Calculated properties

We ran r2SCAN meta-GGA on NbMoCo6 in Pmm2 and found that its V/N is 12.1 Å³/atom.
When AcUHfS6 in P-31c is calculated with r2SCAN+rVV10, the V/N is 26.9 Å³/atom.